Task: estimate the vdW-DF2 result for Mg$_{2}$Ga (space group P$\bar{6}$2m, hexagonal).
Answer: D(E) averaged from about 0.2 eV below to about 0.2 eV above E$_{F}$ 0.381 states/eV per atom

Q: What does PET-OMat-S (machine-learned potential) give for Ti3Pd3Ge2Si (space group P-62m)?
A: The elastic constant C$_{44}$ is 83.08 GPa, the VRH Poisson's ratio is 0.311, the aggregate compressional wave velocity V$_{P}$ is 5.633 km/s, the transverse wave speed c$_{T}$ in a polycrystalline solid is 2.948 km/s and the Debye characteristic temperature from elastic data is 393.7 K.

Task: estimate the HSE06 result for Ca$_{2}$PtAl$_{3}$ (space group R$\bar{3}$m, rhombohedral).
Answer: D(E) averaged from about 0.4 eV below to about 0.4 eV above E$_{F}$ 0.355 states/eV per atom

Task: estimate the r2SCAN result for Hf$_{2}$ZrSiC$_{4}$(11$\bar{2}$0) (space group P3m1, trigonal) (film thickness 5.2 Å).
Answer: CBM depth below vacuum 2.94 eV

Task: estimate the r2SCAN+D3(BJ) result for a sheet of TiCl3 (space group C2/c) (2 layers).
Answer: cleavage energy 0.21 J m-2

Q: What does LDA give for NaLi$_{2}$AgI$_{4}$(100) (space group I$\bar{4}$2m, tetragonal) (film thickness 13.2 Å) (remark: doubtful: it includes the strain energy of another functional's geometry)?
A: The E$_{surf}$ is 0.41 J m-2.

Task: estimate the PET-OMat-S (machine-learned potential) result for CaAgCuSi$_{2}$ (space group I$\bar{4}$m2, tetragonal).
Answer: bulk modulus B 83 GPa

Q: What does PET-OMat-S (machine-learned potential) give for Y$_{2}$NiGe (space group P2$_{1}$/m, monoclinic)?
A: The lowest ω$_{opt}$(Γ) (< 0 if imaginary) is 80.78 cm-1.

Task: estimate the PBEsol+DMFT result for the (100) surface of MnFe3Co (space group Imm2) (3.6 Å film).
Answer: calculated band gap 0.00 eV

Task: estimate the optB88-vdW result for substitutional Ta on the Hf site in HfZr$_{3}$Bi$_{4}$ (space group Pmmn, orthorhombic) (1-in-4 replacement) (remark: doubtful: it includes the strain energy of another functional's geometry).
Answer: substitutional energy 1.14 eV

Q: What does Stillinger-Weber (force field) give for Zn$_{2}$SeTe (space group I$\bar{4}$2d, tetragonal)?
A: The lowest ω$_{opt}$(Γ) (< 0 if imaginary) is 102.7 cm-1.

Task: estimate the r2SCAN+SOC result for Hf substituting for Ti (site 1 of 7) in Ti13Nb3 (space group Amm2) (1 in 26) (remark: doubtful: it includes the strain energy of another functional's geometry).
Answer: substitutional energy 0.16 eV

Q: What does N12 give for the (11-20) surface of InAl3Sb4 (space group R3m) (6.6 Å film) (remark: doubtful: it includes the strain energy of another functional's geometry)?
A: The E$_{surf}$ is 0.50 J m-2.

Q: What does HSE12 give for substitutional Pt on the Fe site (site 2 of 4) in Sc$_{3}$Fe$_{8}$Ga (space group R3m, rhombohedral) (12.5% Pt doping)?
A: The D(E) averaged from about 0.4 eV below to about 0.4 eV above E$_{F}$ is 0.330 states/eV per atom, the spin polarisation of the electronic states near the Fermi level is -13.04 %, the cell spin magnetic moment is 18.09 μ_B and the largest atomic spin magnetic moment is 3.215 μ_B.

Task: estimate the r2SCAN result for Pd$_{2}$Au$_{8}$Al (space group C2/m, monoclinic).
Answer: D(E) averaged from about 0.4 eV below to about 0.4 eV above E$_{F}$ 0.336 states/eV per atom

Q: What does PBEsol give for a neutral V vacancy in V2Te3 (space group R-3c) (30-atom cell, Te-rich)?
A: The E$_{form}$ is 0.10 eV.

Task: estimate the PBEsol+SOC result for a neutral Cu interstitial defect in AgSe$_{2}$O$_{5}$ (space group P$\bar{1}$, triclinic) (32-atom host supercell) (remark: doubtful: a label or description may not fit the structure that was computed).
Answer: cell spin magnetic moment 0.005 μ_B and largest atomic spin magnetic moment 0.014 μ_B

Task: estimate the MN15-L result for substitutional Mn on the Si site (site 2 of 4) in 8H-SiC (3.12% Mn doping).
Answer: cell spin magnetic moment 3 μ_B and largest atomic spin magnetic moment 3.549 μ_B

Task: estimate the HSE06+D3(BJ) result for substitutional Sc on the Cu site in CuC$_{2}$N$_{3}$ (space group Cmcm, orthorhombic) (1-in-6 replacement).
Answer: calculated largest energy gap near the Fermi level 2.328 eV

Q: What does PBEsol give for TaRuCoGa(110) (space group F$\bar{4}$3m, cubic) (film thickness 8.5 Å)?
A: The E$_{surf}$ is 2.20 J m-2.

Q: What does PBEsol give for TaRuGe (space group P$\bar{6}$m2, hexagonal)?
A: The elastic constant C$_{13}$ is 107.7 GPa, the elastic constant C$_{33}$ is 425.3 GPa, the elastic constant C$_{44}$ is 69.47 GPa, the VRH Poisson's ratio is 0.326, the aggregate compressional wave velocity V$_{P}$ is 5.304 km/s and the transverse wave speed c$_{T}$ in a polycrystalline solid is 2.695 km/s.

Q: What does SOGGA give for a neutral Zn-on-Co antisite in YCo2Zn10 (space group C2/m) (26-atom cell)?
A: The D(E) averaged from about 0.4 eV below to about 0.4 eV above E$_{F}$ is 0.462 states/eV per atom, the spin polarisation of the electronic states near the Fermi level is -16.05 %, the cell spin magnetic moment is 3.162 μ_B and the largest atomic spin magnetic moment is 1.272 μ_B.

Q: What does r2SCAN+SOC give for Ta substituting for Y (next to 3 As, 2 Bi and 1 Se) in Y4BiAs2Se (space group P2/m) (1 in 16)?
A: The D(E) averaged from about 0.4 eV below to about 0.4 eV above E$_{F}$ is 0.300 states/eV per atom.

Q: What does HSE06 give for Fe$_{4}$Pt$_{3}$Ni(110) (space group P4/mmm, tetragonal) (film thickness 5.6 Å)?
A: The D(E) averaged from about 0.2 eV below to about 0.2 eV above E$_{F}$ is 0.341 states/eV per atom, the spin polarisation of the electronic states near the Fermi level is -27.54 % and the largest atomic spin magnetic moment is 3.563 μ_B.